Computed values

compound	system	functional	remark	result
an O vacancy near the interface of amorphous Al2O3 on amorphous In3GaZn2O8	2.1 Å into the amorphous Al2O3 from interface 2, total charge +1, reaction: H in the O vacancy → the vacancy + H on a nearby anion	HSE06 + transition-state theory with a kT/h prefactor	one path at one site in one model; not checked against measurements	log10 of the forward rate constant (s⁻¹) from the ZPE-corrected barrier at 125 °C -23.9; log10 of the forward rate constant (s⁻¹) from the ZPE-corrected barrier at 400 °C -8.6
unsaturated bond on a Si atom bonded to three other Si atoms, close to the interface of Al$_2$O$_3$ on Si(001)	0.5 Å into the Si from interface 2, the lower (001) face of Si against Al2O3, total charge 0, reaction: Si-H → bare Si + H in a nearby bond	RPBE + transition-state theory with a kT/h prefactor	one path at one site in one model; the same calculation in HSE06 missed its lab check	log10 of the forward rate constant (s⁻¹) from the ZPE-corrected barrier at 125 °C -14.3; log10 of the forward rate constant (s⁻¹) from the ZPE-corrected barrier at 400 °C -3.0; log10 k$_r$ (s⁻¹, ZPE-corrected, T = 125 °C) 6.4; log10 k$_r$ (s⁻¹, ZPE-corrected, T = 400 °C) 9.3